| compound | symmetry | case | functional | CQ(⁶⁷Zn) [MHz] | net unpaired spin inside the atomic Voronoi polyhedron [electrons] |
|---|---|---|---|---|---|
| wurtzite ZnO | #186 | Cr replacing Zn (Cr_Zn), charge +1, spin 3/2, about Cs symmetry, nucleus: Zn with 4 O at 1.96 to 2.04 Å, 3.28 Å from the atom with the most spin, mean of 3 alike | r2SCAN on HSE06 geometries | 10.8 | 0.004 |